{"formula": "amorphous Si₂₈B₆P₄O₇₅ (BPSG, 3 B : 2 P : 14 Si)", "case": "reaction P-O + CH3OH → P-OCH3 + H-O of one molecule with one P-O bond, in the product state for a representative 1.57 Å P–O bond, attacked P coordinated by 4 O, leaving O by 1 P and 1 Si at 163° to the bond", "xc": "r2SCAN+rVV10", "remark": "the glass is a bond-switching model", "atoms-in-molecules (AIM) charge on the P undergoing attack [e]": 3.75, "Bader charge of the leaving oxygen [e]": -1.47, "q_Bader(O of the molecule) [e]": -1.35, "Bader charge on the transferred H atom [e]": 0.66}
{"formula": "PSG with a 1:8 P:Si atomic ratio (modeled as Si₃₂P₄O₇₄)", "case": "reaction P=O + H2 → P(H)-OH of one molecule with one P=O bond, at one 1.45 Å bond picked as typical, with the attacked P bonded to O at 1.45, O at 1.57, O at 1.57 and O at 1.58 Å, and the double bond's O to 1 P, before the molecule comes", "xc": "r2SCAN+rVV10", "remark": "the glass is a bond-switching model", "atoms-in-molecules (AIM) charge on the P undergoing attack [e]": 3.76, "q_Bader(double-bond O) [e]": -1.47}